Computed values

Calculations on a (3-1-21) slab of rhombohedral ordered Mg0.75Zn0.25O2 (space group R-3, No. 148) with r²SCAN yield an E_surf of 1.4 J m-2.

Calculations on a (113) slab of tetragonal LiCuAl4 (space group P4/mmm, No. 123) with r²SCAN yield an E_surf of 1.1 J m-2.